First-principles data

Ag at the Σ5 (310)[001] symmetric tilt grain boundary in bcc W, number of solute atoms per unit GB area = 1.26 nm⁻²
functional: RPBE
remark: the same calculation in r2SCAN missed its lab check
min. E_seg, E(most stable segregation site) − E(most stable site in bulk W): -0.80 eV

Br-adsorbed GaAs(110) (θ = 5.9 Br/nm², initially adsorbate-free surface), 1.35 nm^2 surface supercell
functional: r2SCAN+rVV10
remark: a rebuilt layer, which a real surface needn't reach
mean Bader charge on the unmodified surface, lifted Ga bonded to 2 added Br: 0.68 e
⟨q_Bader⟩ after modification, lifted surface Ga bonded to 2 added Br: 0.99 e
mean intact Ga–As back-bond length prior to modification for a raised surface Ga atom that binds 2 added Br: 2.417 Å
Ga–As bond length following modification, averaged over the intact back bonds of raised surface Ga bonded to 2 added Br: 2.503 Å

GaP, Mo_Ga center, μ_tot(q = +1) = 2 μB, μ_tot(q = 0) = 1 μB
functional: HISS
remark: this method missed its lab check
(+1/0) level relative to the valence band maximum: 1.09 eV
(+1/0) level's depth below the conduction band minimum: 1.45 eV

uncovered (111) face of platinum, surface Pt atom (bonded to 9 Pt, and to N of the adsorbate; level with the adsorbate-free surface's top heavy atom; one of 3 alike) beside the adsorbed product of the step N2H4 → NHNH2* + H* (N2H4 dissociates at a bond to H), surface coverage 0.94 nm⁻²
functional: PBEsol ΔSCF on r2SCAN+rVV10 geometries
remark: the program warned about the relaxation's electronic state; the product may have lower forms
Pt 4f7/2 binding energy (referenced to the Fermi level, calibrated to one measured line): 71.30 eV
Pt 4f7/2 BE shift from the substrate signal: 0.24 eV

electron-induced loss of a singly charged chlorine cation from gas-phase MnCl(CO)3 leaving neutral Mn(CO)3 and 2 free electrons
functional: CCSD(T)//ωB97X-D3(BJ)
remark: not checked against measurements; some of this molecule's thresholds have a large triples correction; spin-contaminated
0 K thermochemical limit for the reaction: 17.47 eV

amorphous oxide of In and Zn in the atomic ratio 1:3, O atom (bonded to 4 Zn; 3.30 Å from the defect) at an O vacancy (charge +2; the missing O was bonded to 2 In and 2 Zn; nearest metals Zn at 2.3 Å, Zn at 2.4 Å, In at 2.5 Å, In at 2.6 Å and Zn at 2.9 Å)
functional: LAK on r2SCAN geometries
remark: such values missed their lab check; a learned potential made the glass
¹⁷O quadrupolar coupling constant C_Q: 2.29 MHz

a 5-layer stack of BN in Ab Ba Cb Ba Ab stacking, sites lettered from the bottom, anions in capitals
functional: rev-vdW-DF2
remark: not checked against measurements; this method probably binds layers somewhat too strongly
interlayer binding energy Eb per interface: 21.23 meV Å⁻²

F-terminated α-Al2O3(0001) (15.3 F/nm²), ligand transfer F* + B(CH3)3 → CH3* + BF(CH3)2, which hands CH3 to a top Al atom (originally bonded to 3 O and 3 F), 1.37 nm^2 surface supercell
functional: ωB97M-V//r2SCAN+rVV10
remark: r2SCAN+rVV10 missed its lab check on barriers; a surface atom is also pulled from its site; the product has a lower form
effective activation energy Ea,eff (largest uphill climb from any state to a later one, desorption included): 2.89 eV

the reaction Ru(PhEt)(chd)* → Ru(cyclo[CH2CHCHCHCHCH])(PhEt)* + H* on Ru(10-15) precovered with 11.8 H per nm², 1.69 nm² cell, PhEt: ethylbenzene, chd: 1,3-cyclohexadiene
functional: rev-vdW-DF2
remark: this method missed its lab check on clean surfaces' barriers; an adsorbate's ring lies on the surface, and has nearly left its metal; the barrier may be too low, as DFT didn't follow the whole path
forward barrier Ea,fwd, referenced to the adsorbed reactant: 0.36 eV

AlN, H_i-Ti_Al associate, charge +1, spin 1/2, about Cs symmetry, nucleus: Al with 4 N at 1.88 to 1.90 Å, 3.21 Å from the atom with the most spin
functional: PBEsol on HSE06 geometries
remark: this charge is never the stable one; the isotropic part lacks core polarization
²⁷Al isotropic hyperfine coupling constant: 19.5 MHz
b(²⁷Al) = (A∥ − A_iso)/2: 1.48 MHz

an extra V atom in amorphous Ti42Si8N50, relaxed from the largest voids, mean over sites
functional: RPBE on r2SCAN geometries
remark: not checked against measurements; a learned potential made the glass
dissolution energy relative to bulk V: -0.30 eV

a shorted capacitor of polar (Pca21) Hf0.5Zr0.5O2 (111) between Ir(111) electrodes, 6 cation planes thick, ordered alloy, fcc Ir strained to fit the film, abrupt single-domain model, polarization counted from cubic fluorite, with 1/2 N added for each outermost cation at its top interface, polarized toward the top interface
functional: PBEsol with a finer k-mesh on r2SCAN+rVV10 geometries
remark: the same calculation in HSE06 missed its lab check
electron barrier height for polarization directed away from the interface: 1.85 eV
φBn at the interface where P points from the film into the electrode: 1.99 eV
hole Schottky barrier height with polarization pointing away from the interface: 2.17 eV
hole barrier height for polarization directed toward the interface: 2.04 eV

Si (Fd-3m), interstitial Mg at the 90° Shockley partial, Burgers vector 1/6⟨112⟩, line along ⟨110⟩, glide plane (111), core structure: glide set, with the single-period reconstruction, one defect per 15.4 Å of line
functional: r²SCAN
shortest interatomic distance to Mg at the core in charge state +1: 2.67 Å
Löwdin charge on Mg at the dislocation core in charge state +1: 1.44 e
Hirshfeld magnetic moment of Mg at the dislocation core in charge state +1: 0.12 μ_B
core-centre distance of the minimum-energy site, charge +1: 3.2 Å
excess Voronoi volume of its most stable site in the clean dislocation core, for charge state +1: 0.9 %

one additional C atom incorporated in an amorphous Ir45Ta55 matrix, in one cell, at the highest saddle of the easiest endless path, with nearby atoms Ta 2.05, Ir 2.06, Ta 2.08, Ta 2.16 Å away, without zero-point energy
functional: r²SCAN
remark: not checked against measurements; for H in metallic glasses such barriers are mostly above the measured ones; a learned potential made the glass
EP per atom, from diamond: 1.59 eV
diffusion barrier: 3.39 eV

2H-WSe2:V (P63/mmc, [V] = 6.7×10²⁰ cm⁻³, 4.17% of W sites), non-SOC calculation, bulk layered phase, ordered array of charge-neutral dopants, undoped lattice constants from r2SCAN+rVV10
functional: LAK on r2SCAN+rVV10 geometries
remark: the same calculation in HSE06 missed its lab check; the sampled k-points may miss some valleys
m*h,opt: 0.897 m_e
unscreened plasma energy ħω_p: 1.02 eV

Zn diffusion along the coincidence-site-lattice interface between Cu(111) and β-Si3N4(0001), periodic interface cell with 9:1 surface cells, 0° between the lattices, Si3N4 strain -0.3% × -0.3%
functional: GGA-PBEsol
remark: the same calculation in r2SCAN missed its lab check; an idealized interface
Em of the Zn–vacancy complex on Cu sites, ∥ [-101]: 1.00 eV
Em of the Zn–vacancy complex on Cu sites, ∥ [1-21]: 1.00 eV

Co-decorated Σ7(321)/[-111] STGB in fcc-Cu, substitutional at Cu site, 1.05 solute atoms/nm²
functional: LDA + Landauer transport
remark: the same calculation in r2SCAN missed its lab check on pure metals' clean boundaries; the solute hardly binds there; the solute's site lies off the boundary plane; the functionals differ widely on the added resistance; what a magnetic solute adds depends strongly on the functional; may not be converged
specific resistance for spin-up electrons: 0.339 fΩ m²
spin-resolved specific resistance (spin down): 0.686 fΩ m²

a-In–Ga–Zn–O with cation ratio In:Ga:Zn = 2:1:2, O atom (bonded to 1 In and 2 Ga at 1.84 to 2.20 Å), pristine, quenched model 5
functional: LAK on r2SCAN geometries
remark: such values missed their lab check; a learned potential made the glass
¹⁷O quadrupolar coupling constant C_Q: 5.23 MHz

monoclinic ZrO2 (P21/c), C on O's site next to F on O's site, charge 0, spin 1/2, on the O site with 4 Zr at a mean 2.21 Å and the O site with 3 Zr at a mean 2.09 Å, about C1 symmetry, nucleus: Zr with 5 O at 2.09 to 2.17 Å, 1 F at 2.22 Å and 1 C at 2.24 Å, 2.24 Å from the atom with the most spin
functional: r2SCAN on HSE06 geometries
remark: this charge is never the stable one; the isotropic part is numerically unsure by about 3 MHz; the isotropic part lacks core polarization; in a test radical the isotropic part was over 25% off the all-electron value
a_iso(⁹¹Zr): -49.1 MHz

amorphous oxide of In and Ga in the atomic ratio 1:2, O atom (bonded to 2 In and 2 Ga at 1.91 to 2.48 Å), pristine, quenched model 4
functional: LAK on r2SCAN geometries
remark: such values missed their lab check; a learned potential made the glass
¹⁷O quadrupolar coupling constant C_Q: 3.20 MHz

Ruddlesden-Popper Sr4Ti3O10 with 2 K_Sr + 2 Ta_Ti in a supercell of 2 formula units, most stable ordering found, relaxed to zero stress, space group C2, a ≤ b in the undistorted Ruddlesden-Popper cell, single domain at 0 K, clamped lattice
functional: r2SCAN+rVV10 with PBEsol's Born charges and ε∞
remark: this method missed its lab check; the Ruddlesden-Popper cell can't hold tilts that may lower it; the cell is polar, so this may be a frozen ferroelectric's response
lowest principal value of the static dielectric constant κ: 19.8
principal static dielectric constant ε2 (ε1 ≤ ε2 ≤ ε3): 114
largest eigenvalue of the static dielectric tensor: 115

monoclinic Ga2O3, Se_O center, charge +2, on the O site with 3 Ga at 1.84 to 1.94 Å, atom: Se with 1 O at 1.86 Å and 3 Ga at 2.35 to 2.68 Å, part of the defect
functional: PBEsol ΔSCF on r2SCAN geometries
remark: such values missed their lab check, which had only other elements
Se 3d core-level binding energy shift relative to substitutional Se on the O site in charge state 0: 2.39 eV

gallium vacancy near the interface of Al2SiO5 with the (0001) surface of GaN, d = 6.1 Å from interface 1 into GaN, (0001) Ga-face of GaN abutting Al2SiO5, NN: 4 N
functional: HISS
remark: one site in one model; the defect moves or rebonds away from this site; not converged with the cell's size; an unsure charge correction; the same calculation in HSE06 missed its lab check
thermodynamic charge-state transition energy (+4/+3) from the valence band top of GaN: 0.56 eV

clean Pd(111) single-crystal surface, ordered monolayer of the carboxylic acid C5H10O2 (R-COOH → RCOO* + ½ H2, R = butyl), areal density 3.81 nm⁻², 1-molecule supercell
functional: optB88-vdW on rev-vdW-DF2 geometries
remark: this kind of calculation missed its lab check; r2SCAN+rVV10's magnetism here may be an artefact; such changes were mostly too negative; noisy by about 0.05 eV
work function shift relative to the uncoated surface: -0.92 eV